1. SiMeCl3 adsorbed on α-cristobalite SiO2(101) with 4.9 single silanols per nm², molecular adsorption, coverage 0.61 nm⁻²: RPBE-D3//r2SCAN+rVV10 (remark: the same calculation in r2SCAN+rVV10 missed its lab check) adsorption energy, negative when adsorption is favourable -0.44 eV
2. Ti7Cl16 (Pnnm): rev-vdW-DF2 (remark: not checked against measurements; open d shells are described poorly without a U) formation energy -1.7 eV per atom
3. gas-phase reaction SiH3CH3 → CH4 + SiH2: transition-state theory on r2SCAN-D4//PBE0-D3(BJ) with Lindemann falloff (remark: the same calculation in ωB97M-V missed its lab check on main-group rates) log10 of the rate constant in s⁻¹ at 300 °C in 100 Pa of N$_2$ -11.9
4. Ir (Fm-3m, no. 225), hydrogen in an interstitial position (H$_{\mathrm{i}}$), energetically most favorable site, gaseous H$_2$ as the H reservoir: r2SCAN+rVV10 on rescaled r2SCAN geometries E$_{sol}$ (no ZPE) 1.04 eV, heat of solution with the ZPE correction calculated in r2SCAN 0.99 eV
5. organosilicate glass (SiCOH) with two methyl groups to three Si (modelled as Si27C18O45H54), one HF molecule, at one cell's bottleneck, centred 1.93 Å from the nearest atom of the undisturbed glass, closest contact H to H 2.10 Å: transition-state theory on r2SCAN+rVV10 (remark: not checked against measurements; the glass is a bond-switching model; may hold only below about 10^3 Pa; the gas only turns or shifts at the saddle; uncertain by an order of magnitude or more; a real film may be far more permeable) log₁₀ gas permeability in mol·m/(m²·s·Pa), that cell, dilute limit, 25 °C -10.1
6. amorphous In-Zn-O with In:Zn = 1:3, O atom (of those within 4 Å) whose 1s level changes most at an O vacancy (charge 0): r2SCAN with half a core hole (remark: such values missed their lab check; a learned potential made the glass; most sites may ionize in a larger cell; some sites aren't minima in HSE06; some sites include a lasting rearrangement of the glass) O K-edge XANES onset energy shift with respect to the same atom in the defect-free host, averaged over the 3 sites where the absorber is bonded to 3 In and 1 Zn -0.56 eV, O K-edge XANES onset energy shift with respect to the same atom in the defect-free host, averaged over the 8 sites where the absorber is bonded to 1 In and 3 Zn -0.39 eV, shift of the onset of the O K-edge absorption (relative to the same atom without the defect, mean over the 3 sites where it's bonded to 4 Zn) -0.22 eV, average shift in the center of gravity of the O K-edge absorption spectrum relative to the same atom without the defect (16 sites) -0.10 eV, minimum signed shift among 16 sites of the O K-edge NEXAFS centroid from that of the same atom in the defect-free cell -0.37 eV, ΔE$_{centroid}$ (O K-edge XAS, same atom with defect minus without, max over 16 sites) 0.13 eV
7. rock salt Al0.67Sc0.33N with Zn on 12.5% of the cation sites and compensating vacancies on 4.17% of the N sites, stress-free, one quasi-random Al26Sc16Zn6N46 cell: r2SCAN+rVV10 unit-cell volume per cation site 19.22 Å^3
8. gas-phase dissociative ionization e⁻ + ZnCl(dmae) → Zn(dmae) + Cl⁺ + 2 e⁻, dmae: 2-dimethylaminoethoxo: r2SCAN-D4//ωB97X-D3(BJ) (remark: not checked against measurements) thermochemical threshold at 0 K 17.69 eV
9. transition state in the aqueous cleavage of the In-O bond of [In(OH)3-OSi(OH)3]⁻ (a cluster model of a silicate of In) by acid hydrolysis with H3O⁺, 3 further explicit waters, etchant at 1 mol/L, hydrolysis; at this point: In-O breaks: ωB97M-V/SMD//B3LYP-D4 bond order (Wiberg) of the In–O linkage to the departing fragment 0.06, IAO net charge q(In) of the central atom 1.64 e, IAO partial charge of the leaving oxygen atom -0.92 e
10. adsorbate-free W(100), one impact of a neutral 8 eV He atom, incident along the normal, on a line that passes 0.70 Å from W at the top and 1.57 Å from W 1.5 Å below the top, slab at 0 K, at the moment of the greatest force on the projectile: r2SCAN+rVV10 on r2SCAN geometries (remark: not checked against measurements; one trajectory, not a mean) potential energy U, with U = 0 for the slab at rest and the projectile infinitely far away 5.95 eV
11. gas-phase dissociative ionization e⁻ + MgCl(OSiMe3) → MgCl + OSiMe3⁺ (rearranged) + 2 e⁻: PBE0-D3(BJ)//ωB97X-D3(BJ) (remark: not checked against measurements) thermochemical threshold at 0 K 10.70 eV
12. amorphous In-Ga-Zn oxide (In:Ga:Zn = 10:1:1), In atom (bonded to 6 O; 3.77 Å from the defect) at interstitial H (charge -1; as a hydroxyl; nearest metals In at 2.6 Å, In at 2.7 Å, In at 2.7 Å, In at 2.8 Å and In at 2.9 Å): LAK on r2SCAN geometries (remark: such values missed their lab check, which had only other elements; a learned potential made the glass; it may ionize in a larger cell; metals trap two of the electrons, and in HSE06 such forms are almost never as stable as charge +1) C_Q (e²qQ/h) of ¹¹⁵In 172 MHz
13. boron–sulfur neutral-atom pair in isolation, lowest electronic state found, relative to the separated-atom limit: scalar-relativistic CCSD(T) (remark: not checked against measurements) interaction energy ΔE$_{int}$ at 0.3 Å 882.6 eV, interaction energy ΔE$_{int}$ at 0.35 Å 615.5 eV, interaction energy ΔE$_{int}$ at 0.4 Å 438.6 eV, interaction energy ΔE$_{int}$ at 0.45 Å 319.8 eV, interaction energy ΔE$_{int}$ at 0.5 Å 238.8 eV, interaction energy ΔE$_{int}$ at 0.6 Å 142.6 eV
14. Pd on Se's site in free-standing monolayer PdSe2 (pentagonal): rev-vdW-DF2 (remark: not checked against measurements) formation energy when neutral (from fcc Pd and solid Se) 1.95 eV, E^f(q = 0) at the Se-rich limit 2.33 eV, E^f(q = 0) at the Pd-rich limit 1.76 eV
15. Si2H6 adsorbed on a free sheet of graphene, coverage 0.77 per nm², intact: r2SCAN+rVV10 (remark: not checked against measurements) adsorption energy, negative when adsorption is favourable -0.28 eV
16. yttrium-doped Hf$_{0.5}$Zr$_{0.5}$O$_2$ in the polar Pca2_1 phase, Y on 6.25% of cation sites with compensating V_O on 1.56% of O sites, (111) thin film, in-plane biaxial strain +2%, one Hf$_{15}$Zr$_{15}$Y$_2$O$_{63}$ quasirandom supercell, homogeneous ferroelectric switching along the polar/spacer layer-exchange path: DFT-PBEsol (remark: not checked against measurements) energy barrier to polarisation reversal, ΔE$_b$ 26.3 meV per formula unit, E$_{reversed}$ − E$_{initial}$ (dopants fixed in place) 9.1 meV per formula unit, spontaneous polarisation along c, taken as half the switched charge 43.2 μC/cm2
17. wurtzite ZnO (P63mc), Li on Zn's site, charge -1, no free-carrier scattering, 1e20 defects/cm³, averaged over directions: r2SCAN + T-matrix and Boltzmann transport (remark: this method missed its lab check on dopants that give free carriers; the defect's scattering is probably a little low) suppression of the phonon thermal conductivity at 300 K 18 %, 300 K thermal resistivity rise due to defects 4.7 m K/kW
18. the aqueous cleavage of the Ge-O bond of GeF3-OSiH3 (a cluster model of SiGe's oxide) by H3PO4, 3 further explicit waters, etchant at 1 mol/L, associative path: ωB97M-V/SMD//B3LYP-D4 (remark: this method missed its lab check) overall free-energy barrier ΔG‡ (25 °C, largest climb from the reactants or any earlier minimum) 53.6 kJ mol⁻¹, log10(k$_{Eyring}$/s⁻¹) per bond at 25 °C with 1 mol/L etchant 3.4
19. gaseous ZrCl2, name: zirconium dichloride: ωB97M-V//ωB97X-D3(BJ) (remark: not a one-electron transition, so may not be a spectrum's first strong band) vertical ionisation energy (VIE) 7.42 eV
20. the aqueous cleavage of the Si-C bond of Si(CH2SiH3)(OH)2-CH2SiH3 (a cluster model of SiC or SiCO) by HF, 3 further explicit waters, etchant at 1 mol/L, dissociative path: ωB97M-V/SMD//B3LYP-D4 (remark: this method missed its lab check) overall free-energy barrier ΔG‡ (25 °C, largest climb from the reactants or any earlier minimum) 147.9 kJ mol⁻¹, log10(k$_{Eyring}$/s⁻¹) per bond at 25 °C with 1 mol/L etchant -13.1, base-10 logarithm of the second-order rate constant per bond in L/(mol·s) from the Eyring equation at 25 °C and infinite dilution -13.1
21. conversion of Ti(CH$_3$)Cl$_3$* + H* to TiCl$_3$* + CH$_4$* on the Si termination of C49-TiSi$_2$(021) (cell axes a < c < b): r2SCAN+rVV10//rev-vdW-DF2 (remark: this method puts whole depositions too far uphill; the surface itself rearranges) reaction energy for separately adsorbed reactants and products -1.43 eV
22. L21 Ni$_2$HfSn, r2SCAN-relaxed structure: LAK ρ₀ × λ, isotropic constant electron mean free path 14.3 ×10⁻¹⁶ Ω m²
23. amorphous multicomponent oxide with In, Ga and Zn cations in a mole ratio of 2:1:1, O atom (bonded to 2 In and 1 Ga; 3.08 Å from the defect) at interstitial H (charge -1; as H on metal; nearest metals In at 1.9 Å, In at 2.0 Å, Ga at 3.2 Å, Ga at 3.3 Å and In at 3.3 Å): DFT-r2SCAN (remark: such values missed their lab check; a learned potential made the glass; usually not the lowest form at this charge) ¹⁷O quadrupole coupling C_Q (eQV_zz/h) 5.80 MHz, asymmetry η$_Q$ of the quadrupole coupling tensor 0.28
24. RhAl (Pm-3m, no. 221), oxygen in an interstitial position (O$_{\mathrm{i}}$): DFT-r2SCAN (remark: not checked against measurements) ΔE$_f$ relative to the most stable O site (Rh-rich limit set by E$_f$ = 0 for a native defect) 0.67 eV, ΔE$_f$ relative to the most stable O site (Al-rich limit set by E$_f$ = 0 for a native defect) 2.31 eV, defect formation energy relative to the lowest-energy O site, with chemical potentials halfway between their extremes 1.49 eV
25. Rh (Fm-3m, no. 225), isolated 0.4 nm thick (110) slab, 3-monolayer film, J ∥ [001], 300 K: RPBE on rescaled r2SCAN geometries (remark: not checked against measurements; functionals differ widely on its moments) width-normalised ballistic conductance for a chemical potential shift of -0.2 eV 6.84 G₀/nm, width-normalised ballistic conductance for a chemical potential shift of -0.1 eV 6.85 G₀/nm, width-normalised ballistic conductance for a chemical potential shift of +0.1 eV 8.75 G₀/nm, width-normalised ballistic conductance for a chemical potential shift of +0.2 eV 10.3 G₀/nm
26. wurtzite-structure GaN containing 8.33 at.% calcium and 8.33 at.% tin relative to total cations, 0 GPa, Ga$_{40}$Ca$_4$Sn$_4$N$_{48}$ quasirandom supercell, single configuration: DFT-PBEsol (remark: not checked against measurements) piezoelectrically stiffened longitudinal sound velocity along the c axis 7.26 km/s
27. initially bare C-type (bixbyite) In$_2$O$_3$(111) after 2-for-1 substitution of F for O at 0.6 O sites per square nanometer, reaction O(surface) + F2(g) → 2 F(surface) + 1/2 O2(g), 1.78 nm² supercell: RPBE//r2SCAN+rVV10 (remark: not checked against measurements) average reaction energy from zero to this coverage -4.78 eV
28. gas-phase EI fragmentation pathway C$_2$F$_3$ + e⁻ → C$_2$F$_2$ + F⁺ + 2e⁻, parent molecule: trifluorovinyl radical: ωB97M-V//ωB97X-D3(BJ) (remark: not checked against measurements) thermochemical threshold at 0 K 20.60 eV
29. the aqueous equilibrium [TaF4(OH)(H2O)] ⇌ [TaF4(OH)2]⁻ + H⁺: LC-ωPBE-D3(BJ)/SMD//B3LYP-D4 with no outer waters and a literature proton hydration energy (remark: the same calculation in ωB97M-V/SMD missed its lab check; the method's mean absolute error on like measurements is 4.1 log units) pK_a at 25 °C -1.2
30. gas-phase dissociative ionization e⁻ + GeF4(thf) → GeF3(thf)⁺ + F + 2 e⁻, thf: tetrahydrofuran: ωB97M-V//ωB97X-D3(BJ) (remark: not checked against measurements) thermochemical threshold at 0 K 11.91 eV
31. amorphous InGaZnO4 of low density (5.53 g/cm³), In atom (neighbours O at 2.07, 2.10, 2.11, 2.16, 2.20 and 2.48 Å; nearest metal Ga at 3.00 Å; 4.68 Å from the defect) at interstitial H (charge 0; as H on metal; nearest metals Zn at 1.8 Å, In at 2.4 Å, Zn at 2.5 Å, In at 2.9 Å and Ga at 3.2 Å): LAK on r2SCAN geometries (remark: a learned potential made the glass; this form is never the stable one in HSE06) spin-up minus spin-down s-electron count in the atomic PAW sphere 0.001 electrons, atomic p spin population (PAW sphere) 0.004 electrons, d-projected spin population within the atomic PAW sphere 0.002 electrons
32. S_Ni in FM Ni(100) (site depth 1.7 Å), structural relaxation displaces sulfur from the site: BEEF-vdW on rescaled rev-vdW-DF2 geometries (remark: the same calculation in rev-vdW-DF2 missed its lab check on pure metals; metastable, as the impurity lies over 1 eV lower away from the site) substitution energy with S referenced to gas-phase H$_2$S minus H$_2$ and Ni to ferromagnetic bulk Ni 0.30 eV, E$_{seg}$ (vs. equivalent site 5.2 Å deep, negative when this site is preferred) -0.25 eV